According to DFT (r2SCAN), Ba2CN2Br2 (C2/m) has a lowest zone-center optical phonon frequency (negative if imaginary) of 61.82 cm⁻¹, an average ε∞ of 3.188 and an orientationally averaged refractive index in the long-wavelength limit of 1.785.

According to DFT-PBEsol, K2CdSiTe4 (I-42m) (+2.4% shear deformation between [110] and [001]) has a lowest zone-center optical phonon frequency (negative if imaginary) of 39.94 cm⁻¹.

At the PET-MAD-S 1.6 (machine-learned potential) level, MgY2B6 (P6/mmm) shows a lowest zone-center optical phonon frequency (negative if imaginary) of 165.8 cm⁻¹.

According to DFT (LDA), CsCl-type CoSi (Pm-3m) (+1% uniaxial strain along [001]) has a lowest zone-center optical phonon frequency (negative if imaginary) of 281.9 cm⁻¹.

At the r²SCAN+rVV10 level, HfZrMoTe6 (P3m1) shows a lowest zone-center optical phonon frequency (negative if imaginary) of 20.87 cm⁻¹.

According to PET-OMAD-S (machine-learned potential), SrAg2SeTe (P3m1) has a lowest zone-center optical phonon frequency (negative if imaginary) of 42.52 cm⁻¹.

At the hybrid DFT (HSE06) level, Hf3InN (Pm-3m) shows a lowest zone-center optical phonon frequency (negative if imaginary) of -79.50 cm⁻¹.

At the EAM (force field) level, D022 TaNi3 (biaxially strained by -2.4% in the (001) plane) shows a lowest zone-center optical phonon frequency (negative if imaginary) of 142.1 cm⁻¹.